Computed values

* ZnBeGe2N4 (I-4), Be vacancy: r²SCAN with HSE06 band edges (remark: further charges may be stable) E(-1/-2) - E_VBM 1.71 eV, E_CBM - E(-1/-2) 2.12 eV
* 1T-zirconium(IV) sulfide, Ni-on-Zr substitution (NiZr): HSE06 (remark: further charges may be stable) FWHM at 300 K of the luminescence from electron capture by a centre of charge -1 0.43 eV
* Bi12GeO20 (I23): r2SCAN energy above the convex hull 0.0 meV atom⁻¹, cohesion energy 4.03 eV/atom, calculated density 9.10 g/cc, formation energy per atom including spin-orbit coupling -1.208 eV/atom; vs observed: density 9.22 g/cm³
* rhombohedral lead(II) phosphate: r²SCAN+rVV10 energy above the convex hull 5 meV atom⁻¹, cohesion energy 5.12 eV/atom, calculated density 7.78 g/cc, formation energy per atom including spin-orbit coupling -2.021 eV/atom; vs observed: Pb3(PO4)2 (C2/c): density 7.45 g/cm³, formation enthalpy -2.069 eV/atom (single crystal, 298 K)
* hexagonal yttrium oxysulphide (P-3m1), Mg-on-Y substitution (MgY), at the chemical potential limit most favorable to the defect: r²SCAN with HSE06 band edges (remark: further charges may be stable) ΔHf (EF = E_VBM + Eg/2) 0.71 eV
* diamond cubic Si (Fd-3m), Al on Si's site next to Se on Si's site: HSE06 binding energy Eb for (Al_Si-Se_Si)^{+1} formed from Al_Si^{-1} + Se_Si^{+2} (energy released on pairing) 1.50 eV, binding energy Eb for (Al_Si-Se_Si)^{0} formed from Al_Si^{-1} + Se_Si^{+1} (energy released on pairing) 1.11 eV
* Ge3N4 (P31c), interstitial Ge: DD-RSH-CAM E(+3/+2) - E_VBM 0.06 eV, E_CBM - E(+3/+2) 4.47 eV, E(+2/+1) - E_VBM 3.17 eV, E_CBM - E(+2/+1) 1.35 eV, E(+1/0) - E_VBM 3.80 eV, E_CBM - E(+1/0) 0.72 eV
* Gd11Y5O24(0 0 1) (C2), top layer GdO3, then GdY, from the bulk band edges: r2SCAN CBM depth below vacuum 0.71 eV
* rutile stannic oxide, Co-on-Sn substitution (CoSn): r²SCAN with HSE06 band edges (remark: further charges may be stable) unpaired-electron count n_unp at a net charge of +1 2, unpaired-electron count n_unp at a net charge of 0 1
* K5AgO2S (P4/mmm), Sr-on-Ag substitution (SrAg), at the chemical potential limit most favorable to the defect: r²SCAN+rVV10 with HSE06 band edges formation energy at the VBM for charge state +1 0.09 eV, formation energy at the VBM for charge state 0 2.00 eV, formation energy at the VBM for charge state -1 4.97 eV
* baryte (barium sulfate), O vacancy (VO), 8d: 0.08, 0.03, 0.81: r²SCAN with HSE06 band edges unpaired-electron count n_unp at a net charge of +2 0.00, unpaired-electron count n_unp at a net charge of +1 1, unpaired-electron count n_unp at a net charge of 0 0.00
* Li2Mg2(SO4)3 (Pbcn), Li vacancy (VLi): r²SCAN with HSE06 band edges (remark: further charges may be stable) E(0/-1) - E_VBM 2.05 eV, E_CBM - E(0/-1) 5.72 eV
* YBO3 (yttrium borate) (Cmcm), neutral Y vacancy (VY), 4a site (0, 0, 0), Y-rich conditions: r2SCAN formation energy before geometry optimization 16.32 eV, ΔM_net 1 Bohr magnetons
* α-neodymium metaborate, Ge-on-B substitution (GeB), 8f (0.23, 0.43, 0.08), growth conditions giving the lowest defect formation energy: r²SCAN with HSE06 band edges (remark: further charges may be stable) ΔHf (EF = E_VBM + Eg/2) 1.66 eV
* CdBeSe2 (Pna21), Li-on-Cd substitution (LiCd): r²SCAN with HSE06 band edges (remark: further charges may be stable) unpaired-electron count n_unp at a net charge of 0 1, unpaired-electron count n_unp at a net charge of -1 0.00
* Sr4PtO6(10-11) (R-3c), top layer Sr, then O and, on the other side, top layer O, then 2 Sr: r2SCAN mean surface excess energy per unit area 1.25 J m-2, occupied surface-state level above the bulk VBM 0.33 eV, energy of the lowest unoccupied surface state below the CBM 1.38 eV, half the trace of the mean surface stress tensor (tensile positive) 0.7 N/m
* Ca6Bi2AsP (P21/c), Li-on-Ca substitution (LiCa), reduced coordinates (0.14, 0.04, 0.25), position 4e: HSE06 (remark: further charges may be stable) E(0/-1) - E_VBM 0.14 eV, E_CBM - E(0/-1) 1.23 eV
* Lu6Ge4O17 (P2/c), F on O's site, site 4g at 0.49 0.42 0.61, in the growth that favours it most: r²SCAN with HSE06 band edges formation energy at the VBM for charge state +1 -2.61 eV, formation energy at the VBM for charge state 0 2.35 eV, formation energy at the VBM for charge state -1 5.97 eV
* Cu2CdSnTe3S (Cm), (11-1) surface, ending in half a plane of Cd over Te, from the bulk band edges: r²SCAN+rVV10 ionization energy 4.35 eV
* CsHoZnTe3 (Cmcm), Ba on Cs's site, in the growth that favours it most: r²SCAN+rVV10 with HSE06 band edges ΔHf (EF = E_VBM + Eg/2) 0.61 eV
* NbO(AsO4) (P4/n), Ni-on-Nb substitution (NiNb): HSE06 (remark: further charges may be stable) E(+2/+1) - E_VBM 0.72 eV, E_CBM - E(+2/+1) 4.12 eV, E(+1/-1) - E_VBM 1.66 eV, E_CBM - E(+1/-1) 3.17 eV, E(-1/-3) - E_VBM 2.34 eV, E_CBM - E(-1/-3) 2.50 eV
* layered perovskite NaYTiO4(0 1 1) (Pbcm), top layer 2 O, then Na2Y2Ti2O4, from the bulk band edges: HSE06 ionization energy 5.95 eV
* Zr9Mo4Fe (P63/mmc), Fe and Mo on each other's sites, charge: 0: r2SCAN site-exchange energy for two neighboring atoms 1.07 eV
* Heusler Pd2HfAl(1 0 0) (Fm-3m), top layer a half-occupied layer of Pd, then HfAl: r2SCAN specific surface energy 2.01 J m-2